{"compound": "CH3C(C)CHCCH2/Ru(0001)", "method": "r2SCAN+rVV10//rev-vdW-DF2", "remark": "the same calculation in rev-vdW-DF2 missed its lab check", "formation energy (against CH4(g) and H2(g)) [eV]": 4.92}
{"compound": "atomic B adsorbed on Mo(110)", "method": "rev-vdW-DF2", "remark": "this method missed its lab check", "formation energy (against BH3(g) and H2(g)) [eV]": -0.97}